Simulation summary

compound & symmetry & method & formation energy [eV/atom] \\
\hline
tetragonal La$_4$Cu$_5$Sb$_8$ & P4mm, tetragonal & r²SCAN & -0.8 \\
LiHCO3·H2O & P1 & r2SCAN+rVV10 & -1.4 \\